Q: What does CCSD(T)//ωB97X-D3(BJ) give for the gas-phase dissociation SiCl3(StBu) → SiCl2(StBu) + Cl (remark: not checked against measurements)?
A: The BDE(0 K) is 4.62 eV.